Calculations on MgHg3ZnS5 (space group R3m) with PBEsol yield an E_f of -0.54 eV per atom. Calculations on half-Heusler TiPdSn with RPA@r2SCAN yield an E_f of -0.66 eV per atom. Calculations on Hg2Br3I (space group Cm) with rVV10 yield an E_f of -0.65 eV per atom. With GAM, we obtain for LaCuHfS4 (space group Imma) (remark: doubtful: it includes the strain energy of another functional's geometry) an E_f of -1.10 eV per atom. With HSE06, we obtain for CdHgSnGeAs4 (space group I-4) an E_f of -0.08 eV per atom. With LDA, we obtain for ordered Mg0.25Zn0.75S (space group C2/m) (remark: doubtful: it includes the strain energy of another functional's geometry) an E_f of -0.85 eV per atom. With PET-MAD-S 1.6 (machine-learned potential), we obtain for SrPbF6 (space group P312) an E_f of -2.93 eV per atom. Calculations on Ge3C (space group C2/m) with PBEsol yield an E_f of 0.41 eV per atom. Calculations on LiGaSeS (space group I212121) with rev-vdW-DF2 yield an E_f of -1.02 eV per atom. With r²SCAN, we obtain for HfTiTe4 (space group I-4m2) an E_f of -0.68 eV per atom. Calculations on Ti3WAl4 (space group C2/m) with PET-OMAD-S (machine-learned potential) yield an E_f of -0.31 eV per atom. Calculations on NbMoNi4Si6 (space group Pm) with HSE06 yield an E_f of -0.30 eV per atom. With SG4, we obtain for CaZnSi (space group Imma) an E_f of -0.36 eV per atom. With LAK, we obtain for LaInSe2 (space group Pmn21) an E_f of -1.55 eV per atom. With LDA, we obtain for Y4GaN5 (space group Immm) (remark: doubtful: it includes the strain energy of another functional's geometry) an E_f of -1.64 eV per atom. With HSE06, we obtain for Mn3B4 (space group Immm) (remark: doubtful) an E_f of -0.11 eV per atom. In experiments on it, the formation enthalpy is -236.4 kJ/mol (orthorhombic, 298 K).